the gas-phase protolysis Zr(NH2)F3 + NH3 → Zr(NH2)2F2 + HF was studied in collision-limit rate theory on ωB97M-V//ωB97X-D3(BJ) (remark: this method missed its lab check on rates; no saddle was found, and the real rate may be far lower), where its log10 rate constant (upper bound, cm3 molecule-1 s-1, 100 °C, high-P limit) equals -25.4, its log10 rate constant (upper bound, cm3 molecule-1 s-1, 200 °C, high-P limit) equals -21.9, its log10 rate constant (upper bound, cm3 molecule-1 s-1, 300 °C, high-P limit) equals -19.7 and its log10 rate constant (upper bound, cm3 molecule-1 s-1, 400 °C, high-P limit) equals -18.0. Al on Si's site next to interstitial C in 4H-SiC (P63mc) (4H polytype, charge +1, on the Si site with 4 C at 1.89 to 1.90 Å and the C site with 4 Si at 1.89 Å, atom: C with 1 C at 1.25 Å, 1 Si at 1.81 Å and 1 Al at 2.04 Å, part of the defect) was studied in r2SCAN ΔSCF (remark: such values missed their lab check), where its initial-state contribution to the C 1s core-level shift relative to the average over C sites in the perfect crystal equals 2.34 eV. An O atom (bonded to 1 In and 2 Zn; 2.91 Å from the defect) at two interstitial H from a split H2 (charge 0; as one H on metal and a hydroxyl; the metals nearest to either H are Zn at 1.6 Å, Zn at 2.4 Å, Zn at 2.5 Å, In at 2.6 Å and In at 2.7 Å) in amorphous In-Zn-O with In:Zn = 1:5 was studied in r2SCAN meta-GGA (remark: such values missed their lab check; a learned potential made the glass; includes a lasting rearrangement of the glass), where its ¹⁷O quadrupole coupling constant (C_Q) equals 4.82 MHz and its η (EFG) equals 0.44. interstitially incorporated Ga in amorphous Ga2O3 (q = +3, cell-to-cell mean) was studied in r2SCAN+rVV10 on r2SCAN geometries (remark: not checked against measurements; a learned potential made the glass; a lower path may be missing), where its overall barrier to travel 10 Å from the most stable position equals 3.20 eV. Within ωB97X-D3(BJ), gaseous Ru(vtms)(CO)4⁻ (doublet, anion of: tetracarbonyl(vinyltrimethylsilane)ruthenium) is found to have a min. Ru-C distance (centre to ligand) of 1.898 Å, a maximum Ru–C distance (central atom to ligand) of 2.196 Å, a smallest ∠(C–Ru–C) of 85 degrees, a largest carbon–ruthenium–carbon bond angle of 178 degrees, a smallest C-Ru-vtms angle of 84 degrees and a largest C-Ru-vtms angle of 126 degrees. An In atom (bonded to 6 O; 3.60 Å from the defect) at interstitial H (charge -1; as H on metal; nearest metals In at 1.8 Å, In at 1.9 Å, In at 2.1 Å, Zn at 3.1 Å and In at 3.4 Å) in amorphous In-Zn-O with In:Zn = 5:1 was studied in r2SCAN meta-GGA (remark: such values missed their lab check, which had only other elements; a learned potential made the glass; the structure isn't a minimum in HSE06; usually not the lowest form at this charge), where its C_Q (e²qQ/h) of ¹¹⁵In equals 88 MHz and its η (EFG) equals 0.68. Within r2SCAN meta-GGA, scandium diffusion via vacancies in HfB2 (hafnium diboride) (P6/mmm) (substitutional on the Hf site, paired with V_Hf) (remark: not checked against measurements; activation energies built on it missed their lab check) is found to have a migration barrier within the (001) plane of 6.48 eV, an upper-bound activation energy for migration in three dimensions of 9.02 eV and a highest saddle-point energy for solute jumps, relative to the most stable solute–vacancy pair of 5.28 eV. An In atom (bonded to 6 O; 2.48 Å from the defect) at interstitial H (charge -1; as a hydroxyl; nearest metals In at 2.5 Å, In at 2.6 Å, Zn at 2.6 Å, Zn at 2.7 Å and Zn at 2.7 Å) in amorphous phase of In-Ga-Zn-O with 3:1:2 cation stoichiometry was studied in r2SCAN meta-GGA (remark: such values missed their lab check, which had only other elements; a learned potential made the glass; metals trap two of the electrons, and in HSE06 such forms are almost never as stable as charge +1; includes a lasting rearrangement of the glass), where its C_Q (e²qQ/h) of ¹¹⁵In equals -227 MHz and its η (EFG) equals 0.55. The step along [01-1] (that of faces tilted towards (111)) on the (211) surface of W (Im-3m) (unreconstructed, one layer high, from the vicinal (433) surface with terraces 6.4 Å wide, for the W atom with 12 neighbours within 3.28 Å) was studied in GGA-PBEsol, where its outward relaxation perpendicular to the vicinal surface relative to the bulk-terminated position equals 0.01 Å, its mean signed deviation of bond lengths from their bulk values equals -1.3 % and its ε_d − E_F (occupied states only) equals -2.78 eV. Within r2SCAN+rVV10, a single Ge adatom on bare cubic TaN(100), distorted (remark: not checked against measurements; the slab's magnetism may be an artefact; a soft, vacancy-free slab, unlike the real crystal) is found to have an adsorption energy relative to the free atom (negative = bound) of -4.044 eV. A substitutional magnesium impurity at the aluminum site (Mg_Al) in theta-aluminium oxide (Al sublattice position coordinated by 6 O atoms, mean separation 1.93 Å, total spin magnetization 1 μB (charge state 0), 0 μB (charge state -1)) was studied in DD-r2SCAN (remark: such values missed their lab check), where its vertical photoluminescence energy for electron capture at charge 0 equals 5.26 eV and its vertical optical transition energy for hole ionization at q = 0 equals 3.39 eV. Within LAK on r2SCAN geometries, an O atom (bonded to 1 In, 1 Ga and 1 Zn; to 2 In, 1 Ga and 1 Zn without the defect; 2.43 Å from the defect) at an O vacancy holding two H (charge +2; as one H on metal and a hydroxyl; the missing O was bonded to 2 In and 1 Zn; nearest metals In at 1.8 Å, Zn at 2.5 Å, Zn at 2.7 Å, In at 2.8 Å and Zn at 3.2 Å) in amorphous phase of In-Ga-Zn-O with 2:1:2 cation stoichiometry (remark: such values missed their lab check; a learned potential made the glass; the structure isn't a minimum in HSE06; includes a lasting rearrangement of the glass) is found to have a ¹⁷O quadrupole coupling constant (C_Q) of 4.13 MHz. gaseous ScCl2(OtBu) (name: (tert-butoxo)dichloroscandium) was studied in ωB97X-D3(BJ), where its Hirshfeld atomic charge of Sc equals 0.71 e, its Hirshfeld partial charge on each chlorine atom equals -0.28 e and its Hirshfeld (stockholder) charge of the t-butoxy moiety equals -0.15 e. Within r2SCAN meta-GGA, Si on Y's site in cubic Y2O3 (Ia-3) (on the Y site with 6 O neighbours at a mean 2.28 Å, net spin 0 μB at charge +1 and 1 μB at charge 0) (remark: one charge is never the lowest (negative U); such values missed their lab check) is found to have a reorganization energy in charge state +1, from the optimized geometry of charge state 0 of 1.10 eV, a Huang–Rhys S of the final charge state +1 after a vertical transition at the geometry of charge state 0 of 29, an effective phonon energy ħΩ in charge state +1, along the +1/0 configuration coordinate of 33 meV and an effective phonon energy ħΩ in charge state 0, along the +1/0 configuration coordinate of 31 meV. Within PBE0-D3(BJ)//ωB97X-D3(BJ), gaseous TaCl4(Me-amd) (name: tetrachloro(N,N'-dimethylacetamidinato)tantalum) (remark: not checked against measurements) is found to have an IP_vert of 8.62 eV, an adiabatic ionization energy of 8.10 eV, a vertical first electron affinity of 1.63 eV, an AEA of 1.84 eV and a vertical detachment energy of the anion of 2.07 eV. Within r2SCAN on r2SCAN+rVV10 geometries, a surface Hf atom (bonded to 6 O, and to Br of the adsorbate; 3.1 Å below the adsorbate-free surface's top heavy atom) beside intact adsorbed SiBr4 on amorphous HfO2 with 6.7 OH per nm² (coverage 0.84 per nm²) (remark: one small patch, and a learned potential made the glass; at best metastable, as a reacted form is lower) is found to have a ground-state Bader charge of Hf of 2.64 e and a final-state Bader charge of Hf, including the core-hole charge of 2.76 e.